[DFT-PBEsol] PbTiO₃ (perovskite), (110) film at 0% biaxial strain, space group P1, pseudocubic axes a ≤ b (remark: the same calculation in r2SCAN+rVV10 missed its lab check; the cell is polar, so this may be a frozen ferroelectric's response; r2SCAN+rVV10 missed a lab check of how strain shifts anatase's soft mode): frequency of the a-polarised soft phonon = 80 cm-1, b-axis soft-mode frequency = 61 cm-1, soft-mode wavenumber along c = 61 cm-1, ratio of the soft-mode dielectric strength to the ionic permittivity along a = 0.64, fractional soft-mode contribution to ε_ion along b = 0.52, Δε_soft/ε_ion along c = 0.85
[r²SCAN+rVV10] anatase-phase TiO₂/SnO₂ superlattice with (100) interfaces, 2 and 2 cation planes in turn, stress-free, space group Pmna, the ideal anatase cell's axes (remark: this method missed its lab check): frequency of the a-polarised soft phonon = 262 cm-1, b-axis soft-mode frequency = 86 cm-1, soft-mode wavenumber along c = 293 cm-1, ratio of the soft-mode dielectric strength to the ionic permittivity along a = 0.46, fractional soft-mode contribution to ε_ion along b = 0.29, Δε_soft/ε_ion along c = 0.51